compound	symmetry	functional	mean Pb–neighbor distance (3 nearest neighbors) [Å]	mean Ba–neighbor distance (3 nearest neighbors) [Å]
BaPb3S2O10	Cm	DFT-PBE	2.371	2.720